Computed values

HSE06 run on BN (F4̄3m, No. 216), manganese replacing boron, charge +1, spin 1/2, about D2d symmetry, nucleus: B with 4 N at 1.54 to 1.57 Å, 2.61 Å from the atom with the most spin, mean of 4 alike (remark: in a test radical the isotropic part was over 25% off the all-electron value) finished: isotropic hyperfine parameter a for ¹¹B = 13.3 MHz, axial part b of the boron-11 hyperfine tensor (where A∥ = a + 2b) = 2.04 MHz